We ran r²SCAN on La3Ga4Ge2 (C2/m) and found that its bulk modulus is 71 GPa.
When monoclinic K1 O6 Os1 Y2 (P2_1/c, monoclinic) is calculated with r²SCAN, the cohesive energy with spin-orbit coupling is 5.93 eV/atom.
We ran r²SCAN on orthorhombic O6 P1 Sr3 (Cmc2_1, orthorhombic) and found that its formation energy is -2.87 eV/atom.
When monoclinic As4 Hf2 Ni4 Ti1 (Pm, monoclinic) is calculated with r²SCAN, the states at the Fermi level is 0.15 per eV per atom.
When triclinic C11H11BrO2 (P-1, triclinic) is calculated with r²SCAN+rVV10, the theoretical band gap is 2.87 eV.
When ZrTaAu (P4/nmm) is calculated with r²SCAN, the mean Bader charge (Zr) is 1.40 e, the mean Bader charge (Ta) is -0.37 e and the mean Bader charge (Au) is -1.03 e.
When tetragonal Cs3 K1 Po2 (P-4m2, tetragonal) is calculated with r²SCAN+rVV10, the electron density of states mass is 0.30 m_e, the effective density of conduction states at 300 K is 4.1e+18 per cm³, the distance to the next conduction band is 0.82 eV, the hole mass is 2.7 m_e, the hole density of states mass is 2.6 m_e and the effective density of valence states at 300 K is 1e+20 per cm³.
When PdPt14Zn (Amm2) is calculated with r²SCAN, the mean Bader basin volume (Pd) is 14.1 Å³, the mean Bader basin volume (Pt) is 15.6 Å³ and the mean Bader basin volume (Zn) is 10.0 Å³.
When 6R-CaSi2 (R-3m) is calculated with r²SCAN, the unscreened plasma energy of free electrons is 2.62 eV, the least unscreened plasma energy over polarisations is 2.21 eV, the lowest plasmon is 0.69 eV, the interband onset is 0.96 eV, the width of clear window above plasmon is 0.27 eV and the sunlight absorbed by an opaque piece is 61 %.
We ran r²SCAN on tetragonal Ca5 Ge3 (I4/mcm, tetragonal) and found that its plasma frequency is 0.78 eV, its rms Fermi velocity is 1.90 ×10⁵ m/s, its resistivity times mean free path is 188 ×10⁻¹⁶ Ω m², its lowest plasma frequency is 0.77 eV, its highest plasma frequency is 0.79 eV and its resistivity times mean free path along best axis is 167 ×10⁻¹⁶ Ω m².
When cubic Ba3 Ga1 O1 (Pm-3m, cubic) is calculated with r²SCAN+rVV10, the electrons per atom (filled shells, O 2p) is 5.3 and the band centre from the Fermi level (filled shells, O 2p) is -3.78 eV.
When tetragonal Ni1 Pt2 Sc1 (I4/mmm, tetragonal) is calculated with r²SCAN, the plasma frequency is 4.44 eV, the rms Fermi velocity is 4.17 ×10⁵ m/s, the resistivity times mean free path is 12.2 ×10⁻¹⁶ Ω m², the lowest plasma frequency is 4.09 eV, the highest plasma frequency is 4.61 eV and the resistivity times mean free path along best axis is 11.2 ×10⁻¹⁶ Ω m².
When orthorhombic Br1 N3 Pb1 (Pnma, orthorhombic) is calculated with HSE, the theoretical least direct gap is 3.83 eV, the theoretical band gap with spin-orbit coupling is 2.97 eV and the theoretical least direct gap with spin-orbit coupling is 3.30 eV.
When monoclinic K2 O6 Pd2 Zn1 (C2/m, monoclinic) is calculated with HSE, the theoretical least direct gap is 3.08 eV and the theoretical band gap with spin-orbit coupling is 3.07 eV.
We ran r²SCAN on cubic Cd1 Co1 Tb4 (F-43m, cubic) and found that its unscreened plasma energy of free electrons is 1.80 eV, its lowest plasmon is 12.22 eV, its sunlight absorbed by an opaque piece is 40 %, its daylight through a 10 nm film is 21 % and its mean interband ε2 from 800 to 2500 nm is 44.
We ran r²SCAN on rhombohedral dicobalt triselenide (R-3c, rhombohedral) and found that its reflectance (450 nm) is 50 %, its reflectance (550 nm) is 50 %, its reflectance (633 nm) is 52 % and its reflectance (650 nm) is 51 %.